First-principles data

At the WC level, NbC [P-6m2] shows an average DOS within approximately ±0.2 eV of the Fermi level of 0.830 states/eV per atom and a ⟨v_F⟩ of 3.632 10⁵ m/s.